Simulation summary

We ran r2SCAN+rVV10 on Cs₂PbHgF₆ in R-3 and found that its density ρ is 6.42 g cm⁻³, its energy above the convex hull of competing phases is 6 meV atom⁻¹ and its cohesive energy is 3.56 eV/atom. We ran r²SCAN on Cu4Mn7O16 in Pm and found that its density ρ is 5.33 g cm⁻³, its energy above the convex hull of competing phases is 18 meV atom⁻¹ and its cohesive energy is 4.76 eV/atom. We ran r2SCAN+rVV10 on K2PdBr4Cl2 in I4/mmm and found that its density ρ is 3.81 g cm⁻³, its energy above the convex hull of competing phases is 4 meV atom⁻¹ and its cohesive energy is 2.87 eV/atom. We ran r2SCAN+rVV10 on CsBaI₃ in Pnma and found that its density ρ is 4.54 g cm⁻³ and its cohesive energy is 3.44 eV/atom. As measured, CsBaI3 (phase not stated) has a density of 4.8 g/cm³ (single crystal, Eu-doped). When Ac2AlMoO6 in Fm-3m is calculated with r²SCAN, the density ρ is 8.89 g cm⁻³ and the cohesive energy is 6.49 eV/atom. When PrFeSi₂ in Cmcm is calculated with GGA-PBE, the density ρ is 5.94 g cm⁻³, the energy above the convex hull of competing phases is 23 meV atom⁻¹ and the density of states at the Fermi energy is 0.58 per eV per atom. We ran r²SCAN on Ca4Al6O13 in I-43m and found that its density ρ is 2.59 g cm⁻³, its energy above the convex hull of competing phases is 38 meV atom⁻¹ and its cohesive energy is 6.19 eV/atom. Experimentally, it has a density of 2.5 g/cm³ (sodalite type, single crystal, directly measured density). When Tl₂ScCrF₆ in I4/mmm is calculated with r2SCAN+U, the density ρ is 6.17 g cm⁻³ and the energy above the convex hull of competing phases is 161 meV atom⁻¹. When TaNiPt in Ama2 is calculated with r²SCAN, the density ρ is 16.51 g cm⁻³, the energy above the convex hull of competing phases is 1 meV atom⁻¹, the cohesive energy is 6.68 eV/atom and the density of states at the Fermi energy is 0.38 per eV per atom. We ran r²SCAN on Ba₂La₃Sb₃As in P6₃/mcm and found that its density ρ is 6.03 g cm⁻³, its energy above the convex hull of competing phases is 80 meV atom⁻¹, its cohesive energy is 4.32 eV/atom and its density of states at the Fermi energy is 0.74 per eV per atom. We ran r²SCAN on ReFeSi in Cmcm and found that its density ρ is 12.65 g cm⁻³, its cohesive energy is 5.79 eV/atom and its density of states at the Fermi energy is 0.56 per eV per atom. When NaMn₂O₄ in Imma is calculated with r²SCAN, the density ρ is 4.24 g cm⁻³ and the cohesive energy is 4.72 eV/atom.